Task: estimate the r2SCAN result for a bismuth-on-silicon substitution (Bi$_{\mathrm{Si}}$) in Si$_2$N$_2$O in Cmc2$_1$, #36 (charge +1).
Answer: Bader partial charge q on one oxygen atom lying 2.0 Å from the defect center -1.29 e, mean Bader charge on 3 N atoms at 2.0 Å from the defect centre -1.90 e, mean Bader charge on 4 Si atoms at 3.1 Å from the defect centre 3.13 e, mean Bader charge on 2 N atoms at 3.2 Å from the defect centre -2.30 e, mean Bader charge on 2 Si atoms at 3.2 Å from the defect centre 3.12 e and Bader partial charge q on one oxygen atom lying 3.3 Å from the defect center -1.64 e

Task: estimate the PBEsol on r²SCAN+rVV10 geometries result for a substrate-free ZrO$_2$ film with a thickness of 5 cation layers, cut parallel to the (111) plane of the polar Pca21 crystal (polar axis c, with 2 H2O taken up on each face and 1 × (H⁺ taken off on the positive face and H⁺ added on the negative face) per 46 Å² cell) (remark: not checked against measurements; sensitive to the arrangement of H).
Answer: vacuum-level shift on going from the negatively to the positively polarised face -0.45 eV

Task: estimate the PBE0-D3(BJ)//ωB97X-D3(BJ) result for the gas-phase dissociation Zn(OtBu) → Zn + OtBu (remark: not checked against measurements).
Answer: bond dissociation energy (BDE) at 0 K 1.22 eV

Task: estimate the r²SCAN ΔSCF on r²SCAN+rVV10 geometries result for a Cl atom (bonded to Ti, and to Ir of the surface; one of 3 alike) of intact adsorbed TiCl4 on bare Ir(111) slab (coverage 0.98 per nm²) (remark: its lab check passed, but had no case like this).
Answer: Cl 2p3/2 XPS peak position on a Fermi-referenced binding-energy scale calibrated with one measured line 198.15 eV

Q: What does r2SCAN give for orthorhombic Cu$_3$Ge (r2SCAN structure, axes a < c < b)?
A: The ρλ along the a axis at constant λ is 8.60 ×10⁻¹⁶ Ω m², the ρλ along the b axis at constant λ is 9.20 ×10⁻¹⁶ Ω m², the product of bulk resistivity and electron mean free path for current along c, with constant mean free path is 11.1 ×10⁻¹⁶ Ω m² and the ρ·λ (constant-MFP model, with ρ taken as 3/Tr σ) is 9.52 ×10⁻¹⁶ Ω m².

Task: estimate the ωB97M-V//ωB97X-D3(BJ) result for the gas-phase dissociation Ir(SiH3)(CO)⁺ (rearranged) → Ir(CO)⁺ + SiH3 (remark: not checked against measurements; unsure, as CCSD(T) disagrees; includes a large, rough spin-orbit shift).
Answer: dissociation energy D_0 3.78 eV

Q: What does rev-vdW-DF2 give for the reaction CH2CCHC(CH2)OH* → CH2CCHC(CH2)O* + H* on Si-terminated PtSi(011) (axes b < a < c) (remark: not checked against measurements)?
A: The ΔE of reaction with adsorbates at infinite separation is -0.74 eV.

Task: estimate the transition-state theory on optB88-vdW//r²SCAN+rVV10 result for bis(ethylcyclopentadienyl)ruthenium adsorbed on a full inhibitor layer of benzotriazole (bound by benzotriazole → C6H4N3* + ½ H2; 4.7 per nm²) on Cu(111) (clean surface) (1.48 nm² cell) (remark: not checked against measurements; with estimated vibrations).
Answer: lg(k$_{des}$/s⁻¹), molecular desorption, T = 150 °C 10.6, lg(k$_{des}$/s⁻¹), molecular desorption, T = 250 °C 12.0 and lg(k$_{des}$/s⁻¹), molecular desorption, T = 350 °C 13.0

Task: estimate the optB88-vdW//rev-vdW-DF2 result for the surface reaction CF$_2$C(O)CHC(CF$_3$)O_ads → CF$_3$C(O)CHC(CF)O_ads + F_ads on single-crystal Ru(0001) (remark: the same calculation in rev-vdW-DF2 missed its lab check).
Answer: forward activation barrier from the adsorbed reactant 0.41 eV

Task: estimate the HSE06 result for an O vacancy holding one H (charge 0; as H on metal; the missing O was bonded to 2 In and 1 Ga; nearest metals Ga at 1.8 Å, In at 2.0 Å, In at 3.0 Å, Zn at 3.1 Å and In at 3.8 Å) in amorphous InGaZnO4 of low density (4.75 g/cm³) (remark: not checked against measurements; a learned potential made the glass).
Answer: excess energy over the mean of the next higher and next lower charge states (positive means never the ground state) 1.04 eV

Q: What does one-shot HSE06 on r²SCAN+rVV10 orbitals and geometries give for a free-standing HfO$_2$ slab (parent phase: antipolar orthorhombic Pbca, orientation: (201), cation layers: 7) (indexed on a 10.0 × 5.2 × 5.0 Å cell, bare) (remark: this method missed its lab check; the k-mesh can miss a band edge)?
A: The ionisation energy I from bulk E$_v$ (mean of top and bottom faces) is 7.27 eV.

Q: What does PBEsol give for cleavage along a (0001) plane decorated with H interstitials in Co in P6$_3$/mmc, #194 (38.25 H per nm² or 2 per primitive cell of the plane, neutral cell, cut between atomic planes 1.98 Å apart) (remark: not checked against measurements)?
A: The change in unrelaxed cleavage energy per H atom with respect to the pristine crystal is -0.22 eV, the σ$_{max}$ of the rigid traction–separation curve is 33.4 GPa and the relative change in peak traction with respect to the pure crystal is -8.2 %.

Q: What does LDA give for ZrO$_2$ in the polar orthorhombic Pca2_1 structure doped with Si at 6.25% of cation sites and containing uncompensated O vacancies at 1.56% of O sites (stress-free, one quasi-random Zr30Si2O63 cell, single domain, axis 1 the long one and 3 along the polarization as counted from fluorite) (remark: not checked against measurements)?
A: The stiffness tensor element c$_{11}$ is 344 GPa, the stiffness tensor element c$_{22}$ is 368 GPa, the stiffness tensor element c$_{33}$ is 360 GPa, the stiffness tensor element c$_{23}$ is 128 GPa, the stiffness tensor element c$_{13}$ is 121 GPa and the stiffness tensor element c$_{12}$ is 138 GPa.

Task: estimate the rev-vdW-DF2 result for the reaction Mo(CH3NCH2)(N(CH3)2)3* → Mo(N(CH3)2)3* + CH3NCH2* on Si-terminated hexagonal MoSi2(10-11) (remark: this method missed its lab check; no saddle, as the path falls straight to the products).
Answer: energy of the highest point on the proposed path relative to the adsorbed reactant 0.09 eV

Q: What does RPBE ΔSCF on r²SCAN+rVV10 geometries give for a C atom (bonded to H, 2 C and Ru; one of 8 alike) of intact adsorbed RuCp2 on RuAl(110) (clean surface) (coverage 1.00 per nm²) (remark: its lab check passed, but had no case like this; at best metastable, as a reacted form is lower; the hole is probably overscreened in this small cell; a charge-transfer final state, so the main line may lie higher)?
A: The C 1s XPS peak position on a Fermi-referenced binding-energy scale calibrated with one measured line is 285.28 eV.

Task: estimate the r²SCAN+rVV10 result for the reaction O-[C3H9Si]* + Ru(EtCp)2 → O-Ru(EtCp)* + [C3H9Si]EtCp (Ru(EtCp)2 = bis(ethylcyclopentadienyl)ruthenium) at a full inhibitor layer of (dimethylamino)trimethylsilane (bound by SiMe3(NMe2) + H* → SiC3H9* + C2H7N; 3.9 per nm²) on a-Ta$_2$O$_5$ with a surface OH coverage of 4.7 per nm² (1.27 nm² cell) (remark: not checked against measurements; crowded by its periodic images; from a constrained structure, not a true saddle; one patch of a glass that a learned potential made; the slab has a lower form).
Answer: E$_{TS}$ − E$_{IS}$, with the adsorbed state as initial state (IS) 6.48 eV